Crystal & Space group & Case & expt. & Theory & Result \\
\hline
2H delafossite CuInO$_2$ & - & - & - & r²SCAN+U+rVV10 & density 6.44 g/cm³; energy above competing phases 15 meV/atom \\
AlSiO$_2$N & Cc & - & - & DFT (r2SCAN) & density 3.95 g/cm³; cohesive energy 6.02 eV/atom \\
Al$_2$SiO$_5$ & C2/c & - & Al2SiO5 (andalusite, Pnnm): density 3.145 g/cm³ (natural chiastolite, crystal density) & DFT (r2SCAN) & density 3.70 g/cm³; cohesive energy 6.43 eV/atom \\
Ni3AgAs3 & Pmmn & - & - & r²SCAN+rVV10 & density 8.24 g/cm³; energy above competing phases 42 meV/atom; cohesive energy 4.10 eV/atom; states at Fermi level 0.41 per eV per atom \\
Mn2SnGe & P21/m & - & - & DFT (r2SCAN) & density 6.95 g/cm³; energy above competing phases 59 meV/atom; cohesive energy 3.48 eV/atom; states at Fermi level 0.43 per eV per atom \\
Ag$_3$Sn$_6$As & P2$_1$/m & NSP calculation & - & DFT (r2SCAN) & density 6.49 g/cm³; cohesive energy 3.06 eV/atom; states at Fermi level 0.164 per eV per atom \\
MnZn$_2$Ga$_2$P$_4$ & Pbcm & - & - & r²SCAN+rVV10 & density 4.37 g/cm³; energy above competing phases 155 meV/atom; cohesive energy 3.29 eV/atom \\
CuMgAlTe$_3$ & P2$_1$/c & - & - & r²SCAN+rVV10 & density 5.15 g/cm³; energy above competing phases 96 meV/atom; cohesive energy 3.38 eV/atom \\
GaHfN & Pm & - & - & DFT (r2SCAN) & density 10.38 g/cm³; energy above competing phases 61 meV/atom; cohesive energy 5.88 eV/atom; states at Fermi level 0.18 per eV per atom \\
Mn$_4$Ni$_3$PdCu$_8$ & P4/mmm & - & - & DFT (r2SCAN) & density 8.65 g/cm³; energy above competing phases 70 meV/atom; cohesive energy 3.99 eV/atom; states at Fermi level 0.26 per eV per atom \\
beta-AgAlO$_2$ & - & - & - & DFT (r2SCAN) & density 5.44 g/cm³; energy above competing phases 83 meV/atom; cohesive energy 5.13 eV/atom \\
BiIr2O7 & Aea2 & - & - & r²SCAN+rVV10 & density 9.16 g/cm³; energy above competing phases 31 meV/atom; cohesive energy 4.70 eV/atom; states at Fermi level 0.34 per eV per atom \\
CaAg$_2$Si & Cmcm & - & - & DFT (r2SCAN) & density 5.87 g/cm³; cohesive energy 3.35 eV/atom; states at Fermi level 0.449 per eV per atom \\
Pt$_4$CuSb$_3$ & R$\bar{3}$m & - & - & r²SCAN+rVV10 & density 13.35 g/cm³; energy above competing phases 23 meV/atom; cohesive energy 4.97 eV/atom; states at Fermi level 0.47 per eV per atom \\
Ho$_2$CrO$_5$ & Pnma & - & - & r²SCAN+U & density 7.45 g/cm³ \\
Fe(OH)3·H2O & R3 & - & - & r²SCAN+U+rVV10 & density 2.49 g/cm³; energy above competing phases 66 meV/atom \\
TcCo2B & Cmcm & - & - & DFT (r2SCAN) & density 9.28 g/cm³; energy above competing phases 83 meV/atom; cohesive energy 5.60 eV/atom; states at Fermi level 0.90 per eV per atom \\
TiWO$_5$ & P$\bar{1}$ & - & - & r²SCAN+rVV10 & density 6.57 g/cm³; energy above competing phases 21 meV/atom; cohesive energy 6.70 eV/atom \\
RbLuCl$_3$ & P6$_3$/mmc & - & - & HSEsol & density 4.30 g/cm³; energy above competing phases 191 meV/atom \\
Fe$_2$MoO$_6$ & Pbcn & - & - & DFT (r2SCAN) & density 5.29 g/cm³; energy above competing phases 5 meV/atom; cohesive energy 5.41 eV/atom \\
MnZnGa & P4/nmm & - & - & DFT (r2SCAN) & density 6.80 g/cm³; cohesive energy 2.56 eV/atom; states at Fermi level 0.424 per eV per atom \\
MnFe$_3$AlB$_4$ & P4$_2$mc & - & - & DFT (r2SCAN) & density 6.19 g/cm³; cohesive energy 5.37 eV/atom; states at Fermi level 0.298 per eV per atom \\
Sr2RhSe3F & C2/m & - & - & DFT (r2SCAN) & density 5.37 g/cm³; energy above competing phases 192 meV/atom; cohesive energy 4.42 eV/atom \\
Hg$_2$S$_2$O$_7$ & P2 & - & - & DFT (r2SCAN) & density 4.65 g/cm³; energy above competing phases 34 meV/atom; cohesive energy 3.49 eV/atom \\